First-principles data

Task: estimate the r2SCAN+rVV10 result for Ni8Zn in Immm.
Answer: B0 212 GPa

Q: What does r2SCAN meta-GGA give for lithium metaplumbate in C2/c, #15?
A: The V/N is 10.8 A^3/atom.

Task: estimate the HSE06 hybrid DFT result for Sr3Si2As4 in C2/c, #15.
Answer: calculated smallest direct band-gap energy Eg,dir 1.54 eV and bandgap calculated with spin–orbit coupling (SOC) 1.51 eV

Task: estimate the r2SCAN meta-GGA result for NaScP2S6 in Fdd2, #43.
Answer: magnetization M 0.00 μB/atom

Task: estimate the r2SCAN+rVV10 result for Sr7Au3 in P63mc, #186.
Answer: elongation of the Wulff shape 1.09, flatness of the Wulff polyhedron 1, dominant facet family's share of the equilibrium crystal shape (ECS) area 42 %, Wulff-averaged surface energy 0.54 J/m^2, 5 nm particle formation energy -0.347 eV atom⁻¹ and sphericity (Wulff construction) 0.96

Task: estimate the r2SCAN meta-GGA result for Ti4As3 in I-43d, #220.
Answer: B0 141 GPa

Task: estimate the r2SCAN+rVV10 result for a (10-13)-oriented Ba3Bi2MgO9 surface in P63/mmc, #194 (remark: may be polar).
Answer: specific surface energy 1.19 J/m^2

Task: estimate the r2SCAN+rVV10 result for chalcopyrite LiGaTe2 in I-42d.
Answer: V/N 29.6 A^3/atom